Compound, Symmetry, Method, Result
PdAu2AgIn, P3m1, DFT-HSE06, mean density of states in a window of roughly ±0.2 eV centred on EF 0.302 states/eV per atom
HfC2, P6/mmm, WC, mean density of states in a window of roughly ±0.2 eV centred on EF 0.285 states/eV per atom; mean magnitude of the group velocity on the Fermi surface 8.659 10⁵ m/s